formula & symmetry & method & remark & formation energy [eV/atom] \\
\hline
Li2 Ni3 Ti1 & P4/mmm, No. 123 & r²SCAN & - & -0.07 \\
Cu2InGaTe4 & I-4 & HSE06 & doubtful: it includes the strain energy of another functional's geometry & -0.42 \\